First-principles data

Formula	System	Functional	Remark	log10 k_fwd (s⁻¹) at 200 °C	log10 k_fwd (s⁻¹) at 300 °C	log10 k_fwd (s⁻¹) at 400 °C	log10 of the site-normalized backward rate constant in s⁻¹ at unit coverages, 300 °C
CH3CH2OH* → CH3CHOH* + H* on EtCp-precovered Rh(111) (1.9 EtCp/nm²)	slab area 1.57 × 10⁻¹⁴ cm² per cell	harmonic transition-state theory on rev-vdW-DF2	this method missed its lab check on clean surfaces' barriers	6.9	7.9	8.6	7.4